Simulation summary

HSE gives monoclinic MgBe2O3 (Cc) a calculated lowest direct bandgap of 7.21 eV and a ρ of 3.03 g/cm3. HSE gives AgNdSe2 (P-421m) (remark: 4f levels left out) a calculated lowest direct bandgap of 1.79 eV. HSE gives monoclinic NbSe2Br2 (C2/m) a calculated lowest direct bandgap of 1.92 eV. HSE predicts that Sr2CuAuAs2 (Pmma) has a calculated lowest direct bandgap of 0.18 eV. HSE gives rhombohedral KPt3Br7 (R3) a calculated lowest direct bandgap of 2.64 eV. r²SCAN predicts that KNiO (I4/mmm) has a calculated lowest direct bandgap of 0.10 eV. HSE gives hexagonal TiSbI3Cl4 (P6_3mc) a calculated lowest direct bandgap of 2.40 eV. r²SCAN predicts that Sr2CdBr6 (R-3m) has a calculated lowest direct bandgap of 3.17 eV.